Simulation summary

Formula & Symmetry & Case & Theory & Remark & Result & expt. \\
\hline
orthorhombic ordered Ba$_{0.5}$Sr$_{0.5}$ZrO$_{3}$ & Pmm2 & ε_[001] = +1.5%, uniaxial & rigid-ion Morse (force field) & doubtful & average volume per atom 14.7 Å^3/atom & - \\
orthorhombic BaCO$_{3}$ & Pnma & - & DFT-PBEsol & - & theoretical band-gap energy 4.28 eV & - \\
cubic Li$_{3}$CaGaTe$_{4}$ & P$\bar{4}$3m & - & PET-OMAD-S (machine-learned potential) & - & ΔE$_{f}$ -0.73 eV atom⁻¹ & - \\
hexagonal BiAlO$_{3}$ & P6$_{3}$/mmc & - & DFT-PBE & - & theoretical minimum direct band gap 1.616 eV & - \\
VNbO4 & Pbcn & - & DFT-PBE & - & average volume per atom 10.9 Å^3/atom & - \\
sillimanite (Al$_{2}$SiO$_{5}$) & Pnma & - & MACE-MPA-0+D3(BJ) (machine-learned potential) & - & ΔE$_{f}$ -3.16 eV atom⁻¹ & formation enthalpy = -2584 kJ/mol (sillimanite, 298 K) \\
orthorhombic MoCr$_{3}$O$_{8}$ & Cmmm & external pressure of 3 GPa & DFT-PBE & - & electronic DOS in a window of about ±0.4 eV centered on the Fermi energy 0.347 states/eV per atom; spin polarization near E$_{F}$ 81.86 %; maximum spin magnetic moment on a single atom 2.073 μB & - \\
trigonal ordered CdS$_{0.5}$Se$_{0.5}$ & P3m1 & ε_[11$\bar{2}$0] = +1%, uniaxial & DFT-PBEsol & - & unit-cell parameter a 4.200 Å; lattice parameter c 13.69 Å; crystal density 5.294 g/cm^3; average nearest-neighbor distance ⟨d$_{NN}$⟩ 2.558 Å; shortest S nearest-neighbour distance 2.522 Å; longest S–X distance (X = first-shell neighbor) 2.549 Å & - \\